At the r²SCAN+U level, CoCrO3 (R-3) shows a bulk over shear modulus of 1.69, a longitudinal sound speed of 8.47 km/s, a transverse sound speed of 4.87 km/s, a mean sound speed of 5.41 km/s, a Debye temperature of 771 K and a minimum lattice thermal conductivity of 2.3 W/(m K).
According to r2SCAN, Ru2CaB2 (No. 139) (remark: metallic, and in good metals electrons carry most of the heat) has a bulk over shear modulus of 2.18, a longitudinal sound speed of 5.49 km/s, a transverse sound speed of 2.93 km/s, a mean sound speed of 3.27 km/s, a Debye temperature of 390 K and a minimum lattice thermal conductivity of 1.0 W/(m K).
At the r²SCAN+U level, Mg(VO)2(PO4)2 (C2/m) shows a bulk over shear modulus of 2.22, a longitudinal sound speed of 7.51 km/s, a transverse sound speed of 3.98 km/s, a mean sound speed of 4.45 km/s, a Debye temperature of 584 K and a minimum lattice thermal conductivity of 1.7 W/(m K).
At the r2SCAN level, TaVAl (Amm2) (remark: metallic, and in good metals electrons carry most of the heat) shows a bulk over shear modulus of 1.89, a longitudinal sound speed of 5.65 km/s, a transverse sound speed of 3.15 km/s, a mean sound speed of 3.50 km/s, a Debye temperature of 420 K and a minimum lattice thermal conductivity of 1.1 W/(m K).